First-principles data

gaseous BMe2(OPh) (name: dimethyl(phenoxy)borane) was studied in G0W0@ωB97X-D3(BJ)//ωB97X-D3(BJ) (remark: not checked against measurements), where its binding energy of occupied level 18 (counted from the highest, with levels of like energy grouped) equals 22.1 eV, its binding energy of occupied level 19 (counted from the highest, with levels of like energy grouped) equals 22.8 eV, its binding energy of occupied level 20 (counted from the highest, with levels of like energy grouped) equals 23.6 eV, its binding energy of occupied level 21 (counted from the highest, with levels of like energy grouped) equals 26.4 eV and its binding energy of occupied level 22 (counted from the highest, with levels of like energy grouped) equals 32.0 eV.